Simulation summary

When CH2CHC* → CHCHC* + H* on Ru(0001) is calculated with harmonic transition-state theory on rev-vdW-DF2 (remark: this method missed its lab check on barriers), the log10 of the forward rate constant in s⁻¹ (200 °C) is 10.7, the log10 of the forward rate constant in s⁻¹ (300 °C) is 11.1, the log10 of the forward rate constant in s⁻¹ (400 °C) is 11.4 and the log10 of the backward rate constant in s⁻¹ (300 °C, per site at unit coverages) is 8.2.

We ran harmonic transition-state theory on rev-vdW-DF2 on CH2C(O)O* → CHC(O)O* + H* on Ir(211) (remark: this method missed its lab check on barriers) and found that its log10 of the forward rate constant in s⁻¹ (200 °C) is 7.9, its log10 of the forward rate constant in s⁻¹ (300 °C) is 8.9, its log10 of the forward rate constant in s⁻¹ (400 °C) is 9.7 and its log10 of the backward rate constant in s⁻¹ (300 °C, per site at unit coverages) is 6.4.

We ran harmonic transition-state theory on optB88-vdW//rev-vdW-DF2 on the reaction N2H4* → NH2NH* + H* on Mo(110) (remark: the same calculation in rev-vdW-DF2 missed its lab check on barriers) and found that its log10 of the forward rate constant in s⁻¹ (200 °C) is 7.7, its log10 of the forward rate constant in s⁻¹ (300 °C) is 8.6, its log10 of the forward rate constant in s⁻¹ (400 °C) is 9.2, its log10 of the backward rate constant in s⁻¹ (300 °C, per site at unit coverages) is -3.0 and its log10 of the reaction probability per collision from the gas (300 °C) is 0.0.

We ran harmonic transition-state theory on r²SCAN+rVV10//rev-vdW-DF2 on CH2CNHCH(a) → CH2CNHC(a) + H(a) on CoSi(100)-Co/Si (remark: the same calculation in rev-vdW-DF2 missed its lab check on barriers; the slab's lower magnetic state isn't used) and found that its log10 of the forward rate constant in s⁻¹ (200 °C) is 5.7, its log10 of the forward rate constant in s⁻¹ (300 °C) is 7.0, its log10 of the forward rate constant in s⁻¹ (400 °C) is 7.9 and its log10 of the backward rate constant in s⁻¹ (300 °C, per site at unit coverages) is 11.2.

We ran harmonic transition-state theory on RPBE//rev-vdW-DF2 on the reaction Rh(cod)(Cp)* + H* → Rh(cod)* + CpH* on Rh(111) (cod: 1,5-cyclooctadiene) (remark: the path may rise further; only an estimate, as no saddle converged) and found that its log10 of the forward rate constant in s⁻¹ (200 °C, per site at unit coverages) is 3.6, its log10 of the forward rate constant in s⁻¹ (300 °C, per site at unit coverages) is 5.2, its log10 of the forward rate constant in s⁻¹ (400 °C, per site at unit coverages) is 6.3 and its log10 of the backward rate constant in s⁻¹ (300 °C, per site at unit coverages) is -1.8.

When the dissociation of SiH2Cl2* into SiH2Cl* and Cl* on the Si-terminated C54 TiSi2(111) surface precovered with 8.8 Br atoms/nm² (1.36 nm² surface supercell) is calculated with harmonic transition-state theory on optB88-vdW//rev-vdW-DF2 (remark: the same calculation in rev-vdW-DF2 missed its lab check on clean surfaces' barriers; the surface itself rearranges; the layer rearranges into a lower form than its reference; the layer has a lower arrangement that the search missed; counts from the reactant's rearranged layer; the top may be too high, as its layer is in a higher form than the reactant's; the search may have missed a lower arrangement of the layer; may include a further rebuilding of the surface; the layer is metastable; only an estimate, as no saddle converged), the log10 of the forward rate constant in s⁻¹ (200 °C) is -20.1, the log10 of the forward rate constant in s⁻¹ (300 °C) is -14.6 and the log10 of the forward rate constant in s⁻¹ (400 °C) is -10.7.

We ran harmonic transition-state theory on optB88-vdW//rev-vdW-DF2 on scission of SiHCl3* into SiHCl2* and Cl* on Si-terminated MnP-type RhSi(011) (cell axes ordered b < a < c) (remark: the same calculation in rev-vdW-DF2 missed its lab check on barriers; the path may rise further; only an estimate, as no saddle converged) and found that its log10 of the forward rate constant in s⁻¹ (200 °C) is 10.4, its log10 of the forward rate constant in s⁻¹ (300 °C) is 10.7, its log10 of the forward rate constant in s⁻¹ (400 °C) is 10.9, its log10 of the backward rate constant in s⁻¹ (300 °C, per site at unit coverages) is -0.8 and its log10 of the reaction probability per collision from the gas (300 °C) is -0.6.

When the surface reaction SiH2N(C(CH3)(NCH(CH3)2))(CH(CH3)2)(ads) → SiHN(C(CH3)(NCH(CH3)2))(CH(CH3)2)(ads) + H(ads) on NiSi(111) with Ni/Si termination is calculated with harmonic transition-state theory on RPBE//rev-vdW-DF2 (remark: the surface itself rearranges), the log10 of the forward rate constant in s⁻¹ (200 °C) is 9.9, the log10 of the forward rate constant in s⁻¹ (300 °C) is 10.3, the log10 of the forward rate constant in s⁻¹ (400 °C) is 10.6 and the log10 of the backward rate constant in s⁻¹ (300 °C, per site at unit coverages) is 5.5.

We ran harmonic transition-state theory on optB88-vdW//rev-vdW-DF2 on the reaction Ru(tmm)(CO)2* → Ru(tmm)(CO)* + CO* on Al-terminated RuAl(100) (tmm: trimethylenemethane) (remark: the same calculation in rev-vdW-DF2 missed its lab check on barriers; a bond is so stretched that an adsorbate may be little more than its pieces; the barrier may be far too high, as the path may not begin at the reactant's lowest pose) and found that its log10 of the forward rate constant in s⁻¹ (200 °C) is -2.1, its log10 of the forward rate constant in s⁻¹ (300 °C) is 0.4 and its log10 of the forward rate constant in s⁻¹ (400 °C) is 2.1.

We ran harmonic transition-state theory on rev-vdW-DF2 on the reaction CH3C(CH2)(CH3)NH2* → CH3C(CH)(CH3)NH2* + H* on Cu(111) (remark: this method missed its lab check on barriers) and found that its log10 of the forward rate constant in s⁻¹ (200 °C) is 2.1, its log10 of the forward rate constant in s⁻¹ (300 °C) is 4.0, its log10 of the forward rate constant in s⁻¹ (400 °C) is 5.4 and its log10 of the backward rate constant in s⁻¹ (300 °C, per site at unit coverages) is 8.5.

When HI* + O* → OH* + I* on Al3Sc (111), mixed Al–Sc terminated surface is calculated with harmonic transition-state theory on optB88-vdW//rev-vdW-DF2 (remark: the same calculation in rev-vdW-DF2 missed its lab check on barriers), the log10 of the forward rate constant in s⁻¹ (200 °C, per site at unit coverages) is 9.9, the log10 of the forward rate constant in s⁻¹ (300 °C, per site at unit coverages) is 10.2, the log10 of the forward rate constant in s⁻¹ (400 °C, per site at unit coverages) is 10.5 and the log10 of the backward rate constant in s⁻¹ (300 °C, per site at unit coverages) is 6.0.

We ran harmonic transition-state theory on optB88-vdW//rev-vdW-DF2 on decomposition of surface-bound CH3C(C)C(CH2)CH3 to CH3C(C)C(CH)CH3* and H* on Ru/Si-terminated CsCl-type RuSi (110) (remark: the same calculation in rev-vdW-DF2 missed its lab check on barriers) and found that its log10 of the forward rate constant in s⁻¹ (200 °C) is 5.4, its log10 of the forward rate constant in s⁻¹ (300 °C) is 6.8, its log10 of the forward rate constant in s⁻¹ (400 °C) is 7.9 and its log10 of the backward rate constant in s⁻¹ (300 °C, per site at unit coverages) is 9.7.

We ran harmonic transition-state theory on r²SCAN+rVV10//rev-vdW-DF2 on hydrogen transfer from adsorbed COH to the Si-terminated (10-11) surface of hexagonal MoSi2 to form adsorbed CO (remark: the same calculation in rev-vdW-DF2 missed its lab check on barriers) and found that its log10 of the forward rate constant in s⁻¹ (200 °C) is 5.2, its log10 of the forward rate constant in s⁻¹ (300 °C) is 6.5, its log10 of the forward rate constant in s⁻¹ (400 °C) is 7.5 and its log10 of the backward rate constant in s⁻¹ (300 °C, per site at unit coverages) is -4.0.

We ran harmonic transition-state theory on r²SCAN+rVV10//rev-vdW-DF2 on the reaction Al(CH3CH(CH2)CH3)(iPr-amd)* → Al(CH3CH(CH2)CH3)* + iPr-amd* on Al/Ni-terminated NiAl(110) (iPr-amd: N,N'-diisopropylacetamidinate) (remark: the same calculation in rev-vdW-DF2 missed its lab check on barriers; the saddle has no imaginary mode on a rigid slab; DFT didn't follow the whole path) and found that its log10 of the forward rate constant in s⁻¹ (200 °C) is 3.7, its log10 of the forward rate constant in s⁻¹ (300 °C) is 5.4, its log10 of the forward rate constant in s⁻¹ (400 °C) is 6.5 and its log10 of the backward rate constant in s⁻¹ (300 °C, per site at unit coverages) is 8.1.

We ran harmonic transition-state theory on r²SCAN+rVV10//rev-vdW-DF2 on the elementary step C2H5* → C2H4* + H* on the Si-terminated (011) surface of PtSi (axes b < a < c) (remark: the same calculation in rev-vdW-DF2 missed its lab check on barriers) and found that its log10 of the forward rate constant in s⁻¹ (200 °C) is -2.9, its log10 of the forward rate constant in s⁻¹ (300 °C) is -0.1, its log10 of the forward rate constant in s⁻¹ (400 °C) is 1.9 and its log10 of the backward rate constant in s⁻¹ (300 °C, per site at unit coverages) is -2.6.

When the reaction CH2OH* → CH2* + OH* on Ni(111) is calculated with harmonic transition-state theory on rev-vdW-DF2 (remark: this method missed its lab check on barriers), the log10 of the forward rate constant in s⁻¹ (200 °C) is 7.1, the log10 of the forward rate constant in s⁻¹ (300 °C) is 8.2, the log10 of the forward rate constant in s⁻¹ (400 °C) is 8.9 and the log10 of the backward rate constant in s⁻¹ (300 °C, per site at unit coverages) is 1.2.

We ran harmonic transition-state theory on rev-vdW-DF2 on the reaction Ni(iPr-amd)2* → Ni(iPr-amd)* + iPr-amd* on Si-terminated NiSi2(111) (iPr-amd: N,N'-diisopropylacetamidinate) (remark: this method missed its lab check on barriers; the path may rise further; only an estimate, as no saddle converged) and found that its log10 of the forward rate constant in s⁻¹ (200 °C) is -5.6, its log10 of the forward rate constant in s⁻¹ (300 °C) is -2.3, its log10 of the forward rate constant in s⁻¹ (400 °C) is 0.0, its log10 of the backward rate constant in s⁻¹ (300 °C, per site at unit coverages) is -19.1 and its log10 of the reaction probability per collision from the gas (300 °C) is 0.0.

When the reaction Ti(cyclo[CCHCHCHCH])(Cp)* → Ti(Cp)* + cyclo[CCHCHCHCH]* on Al-terminated Al3Ti(110) is calculated with harmonic transition-state theory on optB88-vdW//rev-vdW-DF2 (remark: the same calculation in rev-vdW-DF2 missed its lab check on barriers), the log10 of the forward rate constant in s⁻¹ (200 °C) is 7.5, the log10 of the forward rate constant in s⁻¹ (300 °C) is 8.5, the log10 of the forward rate constant in s⁻¹ (400 °C) is 9.2 and the log10 of the backward rate constant in s⁻¹ (300 °C, per site at unit coverages) is 10.9.

We ran harmonic transition-state theory on r²SCAN+rVV10//rev-vdW-DF2 on the reaction SiCl3CH3* → SiCl2CH3* + Cl* on Si-terminated HfSi(210) (axes b < c < a) (remark: the same calculation in rev-vdW-DF2 missed its lab check on barriers) and found that its log10 of the forward rate constant in s⁻¹ (200 °C) is 8.6, its log10 of the forward rate constant in s⁻¹ (300 °C) is 9.3, its log10 of the forward rate constant in s⁻¹ (400 °C) is 9.7, its log10 of the backward rate constant in s⁻¹ (300 °C, per site at unit coverages) is -6.5 and its log10 of the reaction probability per collision from the gas (300 °C) is -0.9.

We ran harmonic transition-state theory on RPBE//rev-vdW-DF2 on *AlH(CH3)2I + *TaI4 → *Al(CH3)2I + *TaHI4 on Al-terminated Al3Ta(110) (remark: close to its periodic image, so may depend on the cell's size; only an estimate, as no saddle converged; further bonds break past the saddle) and found that its log10 of the forward rate constant in s⁻¹ (200 °C, per site at unit coverages) is -5.5, its log10 of the forward rate constant in s⁻¹ (300 °C, per site at unit coverages) is -2.3, its log10 of the forward rate constant in s⁻¹ (400 °C, per site at unit coverages) is 0.0 and its log10 of the backward rate constant in s⁻¹ (300 °C, per site at unit coverages) is -0.3.

We ran harmonic transition-state theory on r²SCAN+rVV10//rev-vdW-DF2 on scission of surface-bound CH3CCH into surface-bound CH3C and CH on the Al/Rh termination of RhAl(110) (remark: the same calculation in rev-vdW-DF2 missed its lab check on barriers) and found that its log10 of the forward rate constant in s⁻¹ (200 °C) is -8.1, its log10 of the forward rate constant in s⁻¹ (300 °C) is -4.5, its log10 of the forward rate constant in s⁻¹ (400 °C) is -1.9, its log10 of the backward rate constant in s⁻¹ (300 °C, per site at unit coverages) is 6.9 and its log10 of the reaction probability per collision from the gas (300 °C) is -0.1.

When the reaction H2* → 2 H* on Ni-terminated δ-Ni2Si(100) (axes b < a < c) is calculated with harmonic transition-state theory on RPBE//rev-vdW-DF2, the log10 of the forward rate constant in s⁻¹ (200 °C) is 8.9, the log10 of the forward rate constant in s⁻¹ (300 °C) is 9.7, the log10 of the forward rate constant in s⁻¹ (400 °C) is 10.2, the log10 of the backward rate constant in s⁻¹ (300 °C, per site at unit coverages) is 9.6 and the log10 of the reaction probability per collision from the gas (300 °C) is -2.1.

When cleavage of the bond between Al and the N(CH3)2 ligand in Al(N(CH3)2)F* yielding AlF* and N(CH3)2* on Al-terminated γ-TiAl(110) is calculated with harmonic transition-state theory on RPBE//rev-vdW-DF2, the log10 of the forward rate constant in s⁻¹ (200 °C) is 4.6, the log10 of the forward rate constant in s⁻¹ (300 °C) is 6.1, the log10 of the forward rate constant in s⁻¹ (400 °C) is 7.2 and the log10 of the backward rate constant in s⁻¹ (300 °C, per site at unit coverages) is 9.7.

We ran harmonic transition-state theory on RPBE//rev-vdW-DF2 on the reaction H2* + Br* → HBr* + H* on Si-terminated Mo3Si(110) and found that its log10 of the forward rate constant in s⁻¹ (200 °C, per site at unit coverages) is 1.2, its log10 of the forward rate constant in s⁻¹ (300 °C, per site at unit coverages) is 3.4, its log10 of the forward rate constant in s⁻¹ (400 °C, per site at unit coverages) is 4.9 and its log10 of the backward rate constant in s⁻¹ (300 °C, per site at unit coverages) is 13.1.

When W(CO)5* → W(CO)4* + CO* on W(110) is calculated with harmonic transition-state theory on RPBE//rev-vdW-DF2, the log10 of the forward rate constant in s⁻¹ (200 °C) is 12.0, the log10 of the forward rate constant in s⁻¹ (300 °C) is 12.1, the log10 of the forward rate constant in s⁻¹ (400 °C) is 12.2 and the log10 of the backward rate constant in s⁻¹ (300 °C, per site at unit coverages) is 11.3.

When the reaction AlH(dmap)* → Al(dmap)* + H* on Al-terminated θ-CuAl2(001) (dmap: 1-dimethylamino-2-propoxide) is calculated with harmonic transition-state theory on r²SCAN+rVV10//rev-vdW-DF2 (remark: the same calculation in rev-vdW-DF2 missed its lab check on barriers; the saddle has no imaginary mode on a rigid slab; the surface itself rearranges), the log10 of the forward rate constant in s⁻¹ (200 °C) is 4.9, the log10 of the forward rate constant in s⁻¹ (300 °C) is 6.3, the log10 of the forward rate constant in s⁻¹ (400 °C) is 7.2 and the log10 of the backward rate constant in s⁻¹ (300 °C, per site at unit coverages) is 10.1.

We ran harmonic transition-state theory on optB88-vdW//rev-vdW-DF2 on the reaction W((CH3)3CN)(N(CH3)2)* → W(N(CH3)2)* + (CH3)3CN* on Si-terminated tetragonal WSi2(112) (remark: the same calculation in rev-vdW-DF2 missed its lab check on barriers) and found that its log10 of the forward rate constant in s⁻¹ (200 °C) is -4.8, its log10 of the forward rate constant in s⁻¹ (300 °C) is -1.8, its log10 of the forward rate constant in s⁻¹ (400 °C) is 0.3 and its log10 of the backward rate constant in s⁻¹ (300 °C, per site at unit coverages) is -0.2.

We ran harmonic transition-state theory on rev-vdW-DF2 on the decomposition of adsorbed Ta(NH2)Cl to adsorbed Ta(NH2) and adsorbed Cl on the nitrogen-terminated (10-11) face of ε-TaN (remark: this method missed its lab check on barriers) and found that its log10 of the forward rate constant in s⁻¹ (200 °C) is 5.9, its log10 of the forward rate constant in s⁻¹ (300 °C) is 7.1, its log10 of the forward rate constant in s⁻¹ (400 °C) is 7.9 and its log10 of the backward rate constant in s⁻¹ (300 °C, per site at unit coverages) is 9.4.

We ran harmonic transition-state theory on RPBE//rev-vdW-DF2 on I loss from SiH2I2* to give SiH2I* and I* on the Si-terminated (210) facet of TiSi (axis convention b < c < a) (remark: it probably has a faster way to split; no saddle, as the path falls straight to the products) and found that its log10 of the forward rate constant in s⁻¹ (200 °C) is 12.3, its log10 of the forward rate constant in s⁻¹ (300 °C) is 12.4, its log10 of the forward rate constant in s⁻¹ (400 °C) is 12.5, its log10 of the backward rate constant in s⁻¹ (300 °C, per site at unit coverages) is 9.6 and its log10 of the reaction probability per collision from the gas (300 °C) is 0.0.